Simulation summary

formula & case & method & remark & isotropic HFCC of ⁶⁷Zn [MHz] & ⁶⁷Zn hyperfine principal value (smallest in magnitude) [MHz] & intermediate-magnitude principal value of the ⁶⁷Zn hyperfine tensor [MHz] & principal ⁶⁷Zn hyperfine coupling constant of largest magnitude [MHz] \\
\hline
amorphous In-Ga-Zn-O (In:Ga:Zn = 1:1:4) & Zn atom (neighbours O at 1.89, 1.92 and 2.05 Å; nearest metal Ga at 2.87 Å; 2.05 Å from the defect) at an O vacancy with one H 2.5 Å away (charge 0; as H on metal; the missing O was bonded to 1 In, 1 Ga and 2 Zn; the metals nearest to the vacant site are Ga at 1.8 Å, Zn at 2.1 Å, In at 2.4 Å, Zn at 2.5 Å and Ga at 3.3 Å) & LAK on r²SCAN geometries & not checked against measurements; a learned potential made the glass; the isotropic part lacks core polarization; this form is never the stable one in HSE06 & 46.7 & 36.8 & 41.3 & 62.1 \\
non-crystalline Ga-Zn oxide of metal composition Ga:Zn = 5:1 & Zn atom (neighbours O at 1.89, 1.93 and 1.98 Å; H at 1.74 Å; nearest metal Ga at 2.93 Å; 1.74 Å from the defect) at an O vacancy holding one H (charge 0; as H on metal; the missing O was bonded to 2 Ga and 1 Zn; nearest metals Ga at 1.8 Å, Zn at 2.0 Å, Ga at 2.2 Å, Ga at 2.6 Å and Ga at 2.8 Å) & DFT-r2SCAN & not checked against measurements; a learned potential made the glass; it may ionize in a larger cell; the isotropic part lacks core polarization; this form is never the stable one in HSE06 & 47.5 & 43.6 & 44.0 & 54.8 \\